Calculated properties

ωB97M-V/SMD//B3LYP-D4 predicts that the second intermediate on the aqueous HF2⁻ pathway for breaking the Si-Si bond of the SiH2(SiH3)-SiH3 silicon cluster (2 further explicit waters, etchant at 1 mol/L, associative path; at this point: with the bond broken and a new group on the center) has a Wiberg bond order (WBO) of the silicon–silicon bond to the leaving group of 0.31, an IAO-derived charge of the silicon center of 0.76 e, a q_IAO(leaving Si) of -0.07 e and a Wiberg index of the Si–F bond just formed of 0.48.
harmonic transition-state theory on optB88-vdW//rev-vdW-DF2 gives the reaction Ir(MeCp)(chd)* → Ir(cyclo[CH2CHCHCHCHCH])(MeCp)* + H* on Ir(111) precovered with 5.6 CO per nm² (1.61 nm² cell, chd: 1,3-cyclohexadiene) (remark: the same calculation in rev-vdW-DF2 missed its lab check on clean surfaces' barriers; any barrier to entering the layer is left out; may be too fast, as any rise to the separated fragments isn't counted) a log10 γ (reaction probability per gas-phase collision with the surface, no blocking by the layer, 300 °C) of 0.0.
CCSD(T)//ωB97X-D3(BJ) gives the gas-phase dissociative ionization e⁻ + GaMe(OSiMe3) → Ga(OSiMe3) + CH3⁺ + 2 e⁻ (remark: not checked against measurements) a thermodynamic energy threshold E_thr at 0 K of 10.56 eV.
r²SCAN ΔSCF gives a Ga atom (with a share of the trapped electrons; neighbours O at 1.90, 1.91 and 1.92 Å; nearest metal In at 2.68 Å; 2.62 Å from the defect) at an O vacancy holding one H (charge -1; as H on metal; the missing O was bonded to 3 Ga; nearest metals Ga at 2.0 Å, Ga at 2.0 Å, Ga at 2.6 Å, In at 3.2 Å and Ga at 3.3 Å) in amorphous indium-gallium oxide (1:2 In:Ga) (remark: not checked against measurements; a learned potential made the glass; metals trap two of the electrons, and in HSE06 such forms are almost never as stable as charge +1; without the cell's charged background, about 0.2 eV higher per unit of positive charge) a Ga 2p core-level shift (CLS) from the mean Ga binding energy in the pristine film of -0.78 eV.
DFT (r2SCAN) gives an O atom (bonded to 3 Ga; 2.89 Å from the defect) at an O vacancy (charge +2; the missing O was bonded to 3 Ga; nearest metals Ga at 1.6 Å, Ga at 2.2 Å, Ga at 2.6 Å, Ga at 3.3 Å and Ga at 3.4 Å) in amorphous gallium-zinc oxide (5:1 Ga:Zn) (remark: such values missed their lab check; a learned potential made the glass; includes a lasting rearrangement of the glass) a C_Q(¹⁷O) of 5.45 MHz and an electric field gradient asymmetry parameter of 0.42.
DFT (r2SCAN) gives an O atom (bonded to 2 Ga and 1 Zn; 3.19 Å from the defect) at interstitial H (charge +1; as a hydroxyl; nearest metals Ga at 2.4 Å, Ga at 2.5 Å, Ga at 2.6 Å, Zn at 2.9 Å and Zn at 3.1 Å) in amorphous gallium-zinc oxide (1:1 Ga:Zn) (remark: such values missed their lab check; a learned potential made the glass; includes a lasting rearrangement of the glass; the sign means little, as η is near 1) a C_Q(¹⁷O) of 4.30 MHz and an electric field gradient asymmetry parameter of 0.99.
hybrid DFT (HSE06) predicts that C on O's site in monoclinic ZrO2 [P21/c] (on the O site with 3 Zr neighbours at a mean 2.09 Å, net spin 1 μB at charge +1 and 0 μB at charge 0, in a metastable form at charge 0) (remark: one charge is never the lowest (negative U)) has a (1+/0) donor level above the valence band of 3.49 eV and a (1+/0) donor level below the conduction band of 1.80 eV.
rev-vdW-DF2 predicts that CH3N(CH3)CH2CHCH2 adsorbed on the Al/Cu-terminated (101) surface of θ-CuAl2 has a ΔE_ZPE,ads of 0.04 eV, a net Bader charge of the adsorbate of -0.95 e, an adsorption-induced work function change at a coverage of one adsorbate per 1.41 nm² of -0.86 eV and a highest adsorbate normal-mode frequency (harmonic approximation) of 3031 cm⁻¹.
DFT-PBEsol gives the band of the twist of CH2 bonded to C and N (mixed with the rock of CH3 bonded to C; the lower in wavenumber of 2 such; one mode per cell) at the reacting site before the step O-H* + (O)2Hf(NEtMe)2* → (O)3Hf(NEtMe)* + HNEtMe (earlier: Hf(NEtMe)4 binds at O-H and loses NEtMe as HNEtMe, then the grafted group loses NEtMe as HNEtMe to another O-H) on amorphous SiO2 with 4.1 OH per nm² (1.5 nm² cell) (remark: not checked against measurements; one small patch, and a learned potential made the glass) an out-of-plane IR intensity per cell of 0.8 km/mol.
HSE06 ΔSCF on r²SCAN+rVV10 geometries gives an O atom (bonded to H and C, and to In of the surface; donating an H bond to O) of intact adsorbed MeOH on bare (111) surface of cubic bixbyite In2O3 (coverage 0.56 per nm²) an O 1s binding energy (referenced to the vacuum level of the adsorbate-free surface, calibrated to one measured line) of 538.27 eV and an O 1s core-level shift with respect to the substrate line of 3.37 eV.
When GaP (F-43m) is measured, the defect level above the valence band is 0.4 eV (for Co, acceptor, approximate) and the defect level below the conduction band is 0.33 eV (for Co, acceptor, one of two levels). hybrid DFT (HSE06) predicts that a Co_Ga center in GaP (net spin 2 μB at charge 0 and 3 μB at charge -1) (remark: depends on the cell's size) has a (0/1-) acceptor level above the valence band of 0.16 eV and a (0/1-) acceptor level below the conduction band of 2.10 eV.
DFT (r2SCAN) gives S on O's site next to interstitial H in monoclinic HfO2 [P21/c] (charge +3, on the O site with 3 Hf at 2.04 to 2.14 Å, atom: O with 1 H at 0.98 Å, 3 Hf at 2.23 to 2.29 Å, 1 O at 2.55 Å and 1 S at 2.61 Å, 1.0 Å from the defect) a net Bader charge on O in the ground state of -1.34 e and a shift in the QTAIM atomic charge of O from its value in the defect-free crystal of -0.05 e.